When Co7Pd [P-6m2] is calculated with r2SCAN meta-GGA, the mean density of states in a window of roughly ±0.2 eV centred on E_F is 0.771 states/eV per atom, the degree of spin polarisation around E_F is -68.07 % and the largest local magnetic moment (spin contribution) is 1.888 μB.
When wolframite-type MgWO₄ (-0.75% uniaxial strain parallel to [100]) is calculated with PET-OMAD-S+D3(BJ) (machine-learned potential), the elastic strain energy is 0.287 meV/atom and the σ (uniaxial, tension positive) is -1.135 GPa.
We ran r2SCAN meta-GGA on tetragonal Sc₈Si [I4/mmm, no. 139] and found that its elastic stiffness coefficient c33 is 78.75 GPa, its elastic stiffness coefficient c44 is 43.42 GPa, its ν (Hill average) is 0.300, its aggregate compressional wave velocity V_P is 5.625 km s⁻¹, its transverse wave speed c_T in a polycrystalline solid is 3.004 km s⁻¹ and its Debye temperature (elastic) is 352.6 K.
We ran PET-OMAD-S (machine-learned potential) on tetragonal Sc₄CoRu₃C₈ [I-42m, no. 121] (at p = 3 GPa) and found that its average volume per atom is 10.9 Å³/atom.